Computed values

slab model of the orthorhombic Pca21 ZrO2 (111) surface (free-standing, 2 cation layers), c as the polar axis, 1 O²⁻ taken from the negative surface and placed on the positive one per 1×2 cell of area 92 Å², polarity that of the as-cut slab; r2SCAN+rVV10 (remark: not checked against measurements); relative energy of the parent bulk polymorph, referenced to bulk monoclinic P21/c 34.8 meV per cation
slab model of the orthorhombic Pca21 Hf0.5Zr0.5O2 (100) surface (free-standing, 2 cation layers), [001] polar axis, layer-by-layer Hf/Zr ordering, in-plane lattice vectors relaxed, as-cut reference areas, adsorbate-free, faces assigned by as-cut polarity; LDA on r2SCAN+rVV10 geometries (remark: not checked against measurements); relative energy of the parent bulk polymorph, referenced to bulk monoclinic P21/c 43.3 meV per cation
freestanding HfO2 membrane with (112) faces and 16 cation layers, derived from the tetragonal P42/nmc polymorph, Miller indices referred to a 3.6 × 3.6 × 5.2 Å cell, clean surface, symmetry-constrained; PBEsol on r2SCAN+rVV10 geometries (remark: not checked against measurements); relative energy of the parent bulk polymorph, referenced to bulk monoclinic P21/c 134.8 meV per cation